Computed values

Task: estimate the LAK on r2SCAN geometries result for an In atom (bonded to 5 O; 3.47 Å from the defect) at interstitial H (charge +1; as a hydroxyl; nearest metals Zn at 2.3 Å, Ga at 2.6 Å, Ga at 2.7 Å, In at 2.9 Å and Zn at 2.9 Å) in amorphous In-Ga-Zn oxide (In:Ga:Zn = 1:1:4) (remark: such values missed their lab check, which had only other elements; a learned potential made the glass; the sign means little, as η is near 1).
Answer: C_Q (e²qQ/h) of ¹¹⁵In 99 MHz

Q: What does HSE06 on r2SCAN geometries give for an In atom (neighbours O at 2.04, 2.10, 2.10 and 2.23 Å; H at 1.89 Å; nearest metal In at 3.14 Å; 1.89 Å from the defect) at an O vacancy holding one H (charge +1; as H on metal; the missing O was bonded to 4 In; nearest metals In at 2.0 Å, In at 2.2 Å, In at 2.2 Å, In at 2.3 Å and Ga at 3.3 Å) in In-Ga-Zn oxide (amorphous, 3:2:1 metal atomic ratio) (remark: such values missed their lab check, which had only other elements; a learned potential made the glass)?
A: The C_Q (e²qQ/h) of ¹¹⁵In is 177 MHz and the EFG asymmetry parameter η is 0.66.

Task: estimate the HSE06 on r2SCAN geometries result for an In atom (bonded to 5 O; to 6 O without the defect; 2.41 Å from the defect) at an O vacancy holding one H (charge +1; as H on metal; the missing O was bonded to 3 In and 1 Zn; nearest metals In at 2.3 Å, In at 2.4 Å, In at 2.4 Å, Zn at 2.7 Å and In at 2.9 Å) in In-Zn-O in the amorphous phase (In:Zn at. ratio 2:1) (remark: such values missed their lab check, which had only other elements; a learned potential made the glass; the structure isn't a minimum in HSE06; includes a lasting rearrangement of the glass).
Answer: C_Q (e²qQ/h) of ¹¹⁵In -186 MHz

Task: estimate the DFT (r2SCAN) result for an In atom (bonded to 5 O at 2.05 to 2.24 Å) in amorphous In-Ga-Zn oxide (In:Ga:Zn = 4:1:1) (defect-free, quenched sample 7) (remark: such values missed their lab check, which had only other elements; a learned potential made the glass).
Answer: C_Q (e²qQ/h) of ¹¹⁵In 110 MHz and EFG asymmetry parameter η 0.87

Task: estimate the HSE06 on r2SCAN geometries result for an In atom (bonded to 6 O; 3.22 Å from the defect) at an O vacancy (charge 0; the missing O was bonded to 2 In and 1 Ga; nearest metals Ga at 1.7 Å, In at 1.9 Å, In at 2.4 Å, In at 3.0 Å and Ga at 3.1 Å) in amorphous In-Ga oxide (In:Ga = 2:1) (remark: such values missed their lab check, which had only other elements; a learned potential made the glass; the sign means little, as η is near 1).
Answer: C_Q (e²qQ/h) of ¹¹⁵In -244 MHz

Q: What does LAK on r2SCAN geometries give for an In atom (bonded to 6 O; to 5 O without the defect; 3.95 Å from the defect) at an O vacancy with one H 4.1 Å away (charge +1; as H on metal; the missing O was bonded to 4 In; the metals nearest to the vacant site are In at 2.2 Å, In at 2.3 Å, In at 2.5 Å, In at 2.7 Å and Zn at 2.9 Å) in amorphous In-Zn oxide (In:Zn = 5:1) (remark: such values missed their lab check, which had only other elements; a learned potential made the glass)?
A: The C_Q (e²qQ/h) of ¹¹⁵In is 249 MHz.

Q: What does HSE06 on r2SCAN geometries give for an In atom (bonded to 6 O at 2.05 to 2.62 Å) in In-Ga-O in the amorphous phase (In:Ga at. ratio 1:2) (non-defective cell, melt-quench realization 3) (remark: such values missed their lab check, which had only other elements; a learned potential made the glass)?
A: The C_Q (e²qQ/h) of ¹¹⁵In is 422 MHz.

Task: estimate the HSE06 on r2SCAN geometries result for an In atom (bonded to 6 O at 2.12 to 2.30 Å) in In-Zn-O in the amorphous phase (In:Zn at. ratio 1:2) (non-defective cell, melt-quench realization 6) (remark: such values missed their lab check, which had only other elements; a learned potential made the glass).
Answer: C_Q (e²qQ/h) of ¹¹⁵In 112 MHz

Task: estimate the LAK on r2SCAN geometries result for an In atom (neighbours O at 2.05, 2.08, 2.09, 2.14 and 2.29 Å; nearest metal Ga at 3.03 Å; 2.59 Å from the defect) at an O vacancy (charge +2; the missing O was bonded to 1 In, 1 Ga and 1 Zn; nearest metals Zn at 1.8 Å, Ga at 2.0 Å, In at 2.6 Å, In at 3.3 Å and In at 3.4 Å) in In-Ga-Zn oxide (amorphous, 3:1:2 metal atomic ratio) (remark: such values missed their lab check, which had only other elements; a learned potential made the glass; the structure isn't a minimum in HSE06).
Answer: C_Q (e²qQ/h) of ¹¹⁵In 256 MHz and EFG asymmetry parameter η 0.36

Task: estimate the HSE06 on r2SCAN geometries result for an In atom (bonded to 5 O; to 6 O without the defect; 3.58 Å from the defect) at interstitial H (charge +1; as a hydroxyl; nearest metals Ga at 2.4 Å, Ga at 2.4 Å, Ga at 2.7 Å, In at 3.1 Å and Ga at 3.1 Å) in In-Ga-Zn oxide (amorphous, 1:4:1 metal atomic ratio) (remark: such values missed their lab check, which had only other elements; a learned potential made the glass).
Answer: C_Q (e²qQ/h) of ¹¹⁵In 193 MHz

Task: estimate the HSE06 on r2SCAN geometries result for an In atom (bonded to 5 O; 2.57 Å from the defect) at interstitial H (charge +1; as a hydroxyl; nearest metals In at 2.6 Å, In at 2.6 Å, In at 2.6 Å, In at 2.7 Å and In at 2.8 Å) in In2O3 in the amorphous phase (remark: such values missed their lab check, which had only other elements; a learned potential made the glass).
Answer: C_Q (e²qQ/h) of ¹¹⁵In -141 MHz

Q: What does DFT (r2SCAN) give for an In atom (bonded to 6 O; 3.23 Å from the defect) at interstitial H (charge -1; as H on metal; nearest metals In at 1.9 Å, In at 2.0 Å, In at 2.6 Å, In at 3.2 Å and In at 3.5 Å) in In-Zn-O in the amorphous phase (In:Zn at. ratio 1:1) (remark: such values missed their lab check, which had only other elements; a learned potential made the glass; usually not the lowest form at this charge)?
A: The C_Q (e²qQ/h) of ¹¹⁵In is 229 MHz and the EFG asymmetry parameter η is 0.31.

Task: estimate the DFT (r2SCAN) result for an In atom (bonded to 6 O; 3.91 Å from the defect) at an O vacancy (charge +2; the missing O was bonded to 2 Ga and 1 Zn; nearest metals Ga at 1.8 Å, Zn at 1.9 Å, Ga at 2.7 Å, Ga at 2.7 Å and Ga at 3.4 Å) in In-Ga-Zn oxide (amorphous, 2:1:1 metal atomic ratio) (remark: such values missed their lab check, which had only other elements; a learned potential made the glass).
Answer: C_Q (e²qQ/h) of ¹¹⁵In -141 MHz and EFG asymmetry parameter η 0.08

Q: What does HSE06 on r2SCAN geometries give for an In atom (bonded to 5 O at 2.04 to 2.36 Å) in In-Ga-O in the amorphous phase (In:Ga at. ratio 1:1) (non-defective cell, melt-quench realization 6) (remark: such values missed their lab check, which had only other elements; a learned potential made the glass; the sign means little, as η is near 1)?
A: The C_Q (e²qQ/h) of ¹¹⁵In is 274 MHz.

Task: estimate the LAK on r2SCAN geometries result for an In atom (with a share of the trapped electrons; neighbours O at 2.14, 2.17 and 2.30 Å; nearest metal Zn at 2.74 Å; 1.99 Å from the defect) at an O vacancy with one H 3.0 Å away (charge -1; as H on metal; the missing O was bonded to 2 Ga and 1 Zn; the metals nearest to the vacant site are Zn at 1.8 Å, In at 2.0 Å, In at 2.5 Å, Ga at 3.3 Å and Ga at 3.5 Å) in amorphous In-Ga-Zn oxide (In:Ga:Zn = 2:3:1) (remark: such values missed their lab check, which had only other elements; a learned potential made the glass; metals trap two of the electrons, and in HSE06 such forms are almost never as stable as charge +1; includes a lasting rearrangement of the glass).
Answer: C_Q (e²qQ/h) of ¹¹⁵In -376 MHz and EFG asymmetry parameter η 0.80

Task: estimate the LAK on r2SCAN geometries result for an In atom (bonded to 5 O; 3.99 Å from the defect) at interstitial H (charge -1; as H on metal; nearest metals In at 2.0 Å, In at 2.1 Å, In at 2.1 Å, In at 2.4 Å and In at 4.0 Å) in amorphous In-Ga oxide (In:Ga = 3:1) (remark: such values missed their lab check, which had only other elements; a learned potential made the glass; usually not the lowest form at this charge).
Answer: C_Q (e²qQ/h) of ¹¹⁵In -188 MHz